Co<sub>2</sub>Ge<sub>3</sub>O<sub>12</sub>Sb [Cmm2], (010) slab, on: anion by r2SCAN+U → H adsorption energy at an anion site -2.56 eV
Br<sub>6</sub>SnV<sub>2</sub> [P222<sub>1</sub>] by r2SCAN → ΔH<sub>f</sub> -1.1 eV per atom